According to MACE-MPA-0 (machine-learned potential), LaCr7O12 (Im-3) has a bulk modulus of 205 GPa.